Simulation summary

1. bare TiN(100) surface, Mo(CO)6 adsorbed on a full inhibitor layer of 2,2,6,6-tetramethyl-3,5-heptanedione (enol) (bound by Hthd → C11H19O2* + ½ H2; 1.7 per nm²), less one molecule per cell,, slab cell with a surface area of 1.78 nm²: r²SCAN+rVV10 (remark: not checked against measurements; its electronic state is in doubt) molecular adsorption energy (negative if bound) -1.67 eV
2. amorphous HfO2 with 6.7 OH per nm², reaction O-H* + Ru(acac)3 → O-Ru(acac)2* + Hacac (Ru(acac)3 = tris(acetylacetonato)ruthenium), 2.39 nm² cell, gas at 10 Pa: transition-state theory on HSE06-D3(BJ)//r²SCAN+rVV10 (remark: r2SCAN+rVV10 missed its lab check on sticking probabilities; one patch of a glass that a learned potential made) Arrhenius activation energy of the reaction from the adsorbed state (250 °C) 1.51 eV, log10 of the rate constant of the reaction from the adsorbed state in s⁻¹ (250 °C) -1.7, log10 of the reverse rate constant in s⁻¹ (250 °C) 7.3, log10 of the reaction probability per collision (250 °C) -5.8
3. amorphous SiO₂ with 4.1 OH/nm², reaction [C8H17O3P]H* + Hf(NMe2)4 → [C8H17O3P]Hf(NMe2)3* + HNMe2 (Hf(NMe2)4 = tetrakis(dimethylamido)hafnium) at a full inhibitor layer of octylphosphonic acid (bound by OctPO3H2 + OH* → PC8H18O3* + H2O; 4.1 per nm²), slab cell with a surface area of 1.45 nm²: r²SCAN+rVV10 (remark: not checked against measurements; a product has no bond to the surface, and might desorb; one patch of a glass that a learned potential made; the slab has a lower form) reaction energy (from the separated reactants to the adsorbed products) 0.90 eV
4. bare W(110), reaction [C6H5O3P]H* + Hf(NMe2)4 → [C6H5O3P]Hf(NMe2)3* + HNMe2 (Hf(NMe2)4 = tetrakis(dimethylamido)hafnium) at a full inhibitor layer of phenylphosphonic acid (bound by PhPO3H2 → PC6H6O3* + ½ H2; 2.0 per nm²), 1.48 nm² cell: r²SCAN+rVV10 (remark: not checked against measurements; other bonds change too) reaction energy (from the separated reactants to the adsorbed products) -3.44 eV, reaction energy (from the separated reactants to the separated products) -3.22 eV
5. bare Ru(0001) surface, reaction RuO4 → RuO3* + O* at a full inhibitor layer of butyltrihydroxysilane (bound by Si(nBu)(OH)3 → SiC4H11O3* + ½ H2; 5.1 per nm²), 10 Pa gas pressure, 1.57 nm² cell: transition-state theory on r²SCAN+rVV10 (remark: not checked against measurements; from a constrained structure, not a true saddle; other bonds change too; with estimated vibrations) log10 of the reverse rate constant in s⁻¹ (250 °C) 0.4